Simulation summary

| Compound | Space group | Functional | Remark | Energy of mixing from CdGa2Se4 and CdAl2Se4 in the I-4 structure [meV/atom] |
|---|---|---|---|---|
| Al3Cd2GaSe8 | C2, #5 | LDA | doubtful: it includes the strain energy of another functional's geometry | 0.778 |